{"compound": "bare TiN(100) versus amorphous SiO2 with 4.1 OH per nm²", "system": "initial uptake of (1-ethyl-1,4-cyclohexadiene)(ethylbenzene)ruthenium after the inhibitor butanal (100 Pa; a full layer wherever it stays), precursor at 10 Pa", "method": "transition-state theory on optB88-vdW//r²SCAN+rVV10 (no better than guessing on published processes)", "remark": "r2SCAN+rVV10 missed its lab check on sticking probabilities; first steps on ideal surfaces, not a film's selectivity; one patch of a glass that a learned potential made; the reference surface relaxed to a lower form; the slab has a lower form; this approach missed its lab check on selectivity; uptake on SiO2 is rough; uptake on TiN(100) may be too low", "log10 of the uptake rate on TiN(100) over that on SiO2 (150 °C)": -56.2}